Calculated properties

Within r²SCAN, Ta<sub>2</sub>V<sub>3</sub>Co [R-3m] is found to have a permittivity at 633 nm (ε1) of 0.58 and a permittivity at 633 nm (ε2) of 38.

CaYPdAg [F-43m] was studied in r²SCAN, where its permittivity at 633 nm (ε1) equals -7.2 and its permittivity at 633 nm (ε2) equals 8.8.

Ru4Al13 [C2/m] was studied in r²SCAN, where its permittivity at 633 nm (ε1) equals 11 and its permittivity at 633 nm (ε2) equals 11.

La<sub>4</sub>AuGa<sub>12</sub> [Im-3m] was studied in r²SCAN, where its permittivity at 633 nm (ε1) equals -14 and its permittivity at 633 nm (ε2) equals 30.

YScMo2 [P4mm] was studied in r²SCAN, where its permittivity at 633 nm (ε1) equals 0.36 and its permittivity at 633 nm (ε2) equals 19.

Ca<sub>6</sub>Cu<sub>2</sub>Sn<sub>7</sub> [C2/m] was studied in r²SCAN, where its permittivity at 633 nm (ε1) equals 6.0 and its permittivity at 633 nm (ε2) equals 16.

Within r²SCAN, MgCu<sub>5</sub>Au<sub>7</sub> [Imm2] is found to have a permittivity at 633 nm (ε1) of -13 and a permittivity at 633 nm (ε2) of 9.1.

Within r²SCAN, Sc2CoPdC [P4/mmm] is found to have a permittivity at 633 nm (ε1) of 0.98 and a permittivity at 633 nm (ε2) of 13.